Simulation summary

Q: What does r²SCAN give for a lutetium-for-vanadium substitution (Lu_V) in hexagonal VB2 (1-in-8 replacement)?
A: The energy of substitution is 0.8 eV.

Q: What does MACE-MPA-0 (machine-learned potential) give for O substituting for N (next to 2 Ge and 2 Si) in SnGe2Si3N8 in Imm2 (1 in 16)?
A: The energy of substitution is -2.1 eV.

Task: estimate the mBEEF result for a sulfur-for-arsenic substitution (S_As) (site 2 of 5) in InAl5As5Sb in Pm, monoclinic (1-in-20 replacement) (remark: doubtful: it includes the strain energy of another functional's geometry).
Answer: energy of substitution 0.6 eV

Task: estimate the LDA result for Pb substituting for Ag (next to 6 Al and 3 Y) in YAgAl in P31m (1 in 9) (remark: doubtful: it includes the strain energy of another functional's geometry).
Answer: energy of substitution 0.7 eV

Q: What does PBEsol give for Cd substituting for Zn (next to 1 Rh, 9 Ti and 4 Zn) in Ti3RhZn2 in P4mm (1 in 8)?
A: The energy of substitution is 0.6 eV.

Task: estimate the r²SCAN+SOC result for a mercury-for-indium substitution (Hg_In) (site 1 of 5) in Ba2In7Al in C222, orthorhombic (1-in-21 replacement) (remark: doubtful: it includes the strain energy of another functional's geometry).
Answer: energy of substitution 0.0 eV

Q: What does r²SCAN give for a sulfur-for-oxygen substitution (S_O) (site 2 of 8) in HfTi2VO8 in Cm, monoclinic (1-in-32 replacement) (remark: doubtful)?
A: The energy of substitution is 4.3 eV.

Task: estimate the r²SCAN result for B substituting for N in RuN2 in Pnnm (1 in 16).
Answer: energy of substitution 0.2 eV

Task: estimate the HSE06 result for Cu substituting for Mn in TiMoMn4 in F-43m (1 in 16) (remark: doubtful: it includes the strain energy of another functional's geometry).
Answer: energy of substitution -1.3 eV

Q: What does SOGGA give for a carbon-for-nitrogen substitution (C_N) in Ti2ZnN MAX phase (1-in-8 replacement) (remark: doubtful: it includes the strain energy of another functional's geometry)?
A: The energy of substitution is 2.2 eV.

Task: estimate the MS-PBEl result for a sulfur-for-phosphorus substitution (S_P) in rock-salt YP (1-in-16 replacement).
Answer: energy of substitution -1.4 eV

Task: estimate the r²SCAN+rVV10 result for a manganese-for-tantalum substitution (Mn_Ta) in C15 Laves phase TaV2 (1-in-8 replacement).
Answer: energy of substitution 0.7 eV

Task: estimate the PET-OMat-S (machine-learned potential) result for a gold-for-tin substitution (Au_Sn) (site 2 of 4) in Pb2Sn4Se5Te in P3m1, trigonal (1-in-12 replacement).
Answer: energy of substitution 1.2 eV

Task: estimate the PET-OMAD-S (machine-learned potential) result for a copper-for-silver substitution (Cu_Ag) in SrAgAl6 in P4/mmm, tetragonal (1-in-4 replacement).
Answer: energy of substitution -0.3 eV

Q: What does r²SCAN give for a cadmium-for-lithium substitution (Cd_Li) in LiBa2CuP2 in P-6m2, hexagonal (1-in-4 replacement)?
A: The energy of substitution is 1.0 eV.

Task: estimate the SevenNet-l3i5 (machine-learned potential) result for a mercury-for-copper substitution (Hg_Cu) in CuIn3As2Te2 in P-4m2, tetragonal (1-in-4 replacement).
Answer: energy of substitution 0.2 eV